DFT results

* orthorhombic PtNbSi (001) in Pnma, no. 62, 3.7 Å film: DFT (PBEsol) work function 4.26 eV
* InNiY<sub>2</sub>, (110) film, about 7 Å thick (on the ordered crystal's own axes), with Ga for the outermost In: DFT (PBEsol) work function 3.27 eV
* orthorhombic Ga<sub>3</sub>P<sub>2</sub>As in C222, no. 21, neutral Ga on the P site (site 3 of 3), 24-atom cell, from the pure elements: DFT (r2SCAN) (remark: doubtful) defect formation energy 2.33 eV
* ZrTi3N4 in Cmmm, O substituting for N (next to 5 Ti and 1 Zr), 6.25% O: DFT (r2SCAN) density of states within about 0.4 eV of the Fermi level 0.410 states/eV per atom